Cleavage fracture on a (0001) plane decorated with Au_Ru substitutional defects in ruthenium (#194) (Γ_Au = 3.95 nm⁻² (1 per 4 primitive 2D cells), cell charge q = 0, cleaved between atomic planes spaced by 2.13 Å) was studied in RPBE on rescaled r2SCAN geometries (remark: the same calculation in r2SCAN missed its lab check), where its change in the relaxed work of separation per Au atom (its segregation energy from the crystal to the new surface, negative if it embrittles) equals -1.67 eV and its relative change in the relaxed work of separation (from the pure crystal's) equals -21.3 %.

Within HISS, Hf_Si-Mg_Si in beta-silicon nitride (μ_tot(q = 0) = 0 μB, μ_tot(q = -1) = 1 μB) (remark: a lower electronic state was found; one vibration describes it poorly; such values missed their lab check) is found to have a Huang Rhys factor (charge 0, from the geometry of charge -1) of 21, an effective phonon energy (charge 0, along the 0/-1 configuration coordinate) of 91 meV, a Huang Rhys factor (charge -1, from the geometry of charge 0) of 100, an effective phonon energy (charge -1, along the 0/-1 configuration coordinate) of 36 meV and an emission width at 0 K (electron capture at charge 0) of 0.59 eV.

Ni(CH2CHCH2) adsorbed on Si-terminated NiSi2(111) with 7.8 × 10¹⁴ atoms/cm² of predeposited Si (lateral cell area: 1.15 nm²) was studied in rev-vdW-DF2 (remark: the surface itself rearranges), where its shortest bond from adsorbate Ni to surface Si equals 2.30 Å, its shortest bond from adsorbate Ni to surface Ni equals 2.63 Å, its shortest bond from adsorbate C to surface Si equals 1.92 Å, its longest C-H bond length within the adsorbate equals 1.11 Å, its longest Ni-C bond length within the adsorbate equals 2.13 Å and its longest C-C bond length within the adsorbate equals 1.50 Å.

Within HSE, Ca_Hf-H_i in monoclinic hafnium oxide (charge 0, spin 1/2, about C1 symmetry, nucleus: O with 1 H at 1.78 Å, 2 Hf at 2.02 to 2.07 Å and 1 Ca at 2.24 Å, 2.76 Å from the atom with the most spin) (remark: this charge is never the stable one) is found to have a principal ¹⁷O hyperfine value (smallest in size) of -0.60 MHz, a principal ¹⁷O hyperfine value (middle in size) of -0.73 MHz, a principal ¹⁷O hyperfine value (largest in size) of -10.8 MHz and a core-polarization part of the isotropic ¹⁷O hyperfine coupling of 2.60 MHz.

hydroxylated bixbyite Y2O3(111), with 3.1 bridging OH per nm², after adsorbing 1.0 HCl per nm² (1.94 nm² cell) was studied in r2SCAN+rVV10 (remark: a rebuilt layer, which a real surface needn't reach), where its mean Bader charge before the modification (surface Y bonded to 1 Cl of the added atoms) equals 2.21 e, its mean Bader charge after the modification (surface Y bonded to 1 Cl of the added atoms) equals 2.22 e, its mean length of the intact back bonds to O before the modification (surface Y bonded to 1 Cl of the added atoms) equals 2.322 Å and its mean length of the intact back bonds to O after the modification (surface Y bonded to 1 Cl of the added atoms) equals 2.325 Å.

(La, V)-codoped t-ZrO2 (P42/nmc) with dopants on 3.12% and 3.12% of cation sites, respectively (unstressed, disorder represented by a single Zr30LaVO64 quasirandom cell) was studied in r2SCAN+rVV10 (remark: this method missed its lab check), where its energy relative to the polar Pca21 phase equals -9.3 meV per formula unit.

As_N-Be_i in wurtzite gallium nitride (charge +2, atom: Ga with 3 N at 1.89 to 2.02 Å, 1 As at 2.26 Å and 1 Be at 2.58 Å, 2.3 Å from the defect) was studied in HSE06 ΔSCF on r2SCAN geometries (remark: such values missed their lab check, which had only other elements), where its core-level Ga 2p binding-energy shift (relative to the perfect crystal) equals 0.89 eV.

the reaction Al(EtCp)I* → AlI* + (EtCp)* on Al-terminated NiAl(100) was studied in rev-vdW-DF2 (remark: this method puts whole depositions too far uphill; an adsorbate's ring lies on the surface, and has nearly left its metal), where its reaction energy (each species adsorbed separately) equals -0.92 eV.